We ran r2SCAN+SOC on CuHg₂GaTeS₃ [P1, no. 1] and found that its E_form is -0.42 eV atom⁻¹.